Task: estimate the DFT (PBEsol) result for a neutral Sm-site vacancy in SmBi2O4Br [P4/mmm] (32-atom simulation cell).
Answer: density of states within about 0.4 eV of the Fermi level 0.556 states/eV per atom, spin polarisation near the Fermi level 85.81 %, net spin moment of the cell 12 μB and largest spin moment on one atom 4.687 μB